{"compound": "Rb₄Ti₂NH₂OF₁₅", "space_group": "P1", "system": "start: r²SCAN", "method": "GW (G0W0@r2SCAN)", "calculated electronic band gap [eV]": 6.89}